First-principles data

Ca2Pd6Sb (110) surface (space group C2/m), thickness t = 9.7 Å
functional: PET-MAD-S 1.6 (machine-learned potential)
specific surface energy: 1.24 J/m2